Within MACE-MPA-0+D3(BJ) (machine-learned potential), AsGa2N3 (No. 44) (remark: doubtful: it relaxed to a cell whose proportions differ from the given one's by over 8%) is found to have an average volume per atom of 13 Å³ per atom.
Within rev-vdW-DF2, ordered Mo0.25W0.75S1.5Se0.5 (No. 8) (under uniaxial strain of +1.6% in the [001] direction, other dimensions fixed) is found to have a calculated energy gap of 0.8 eV.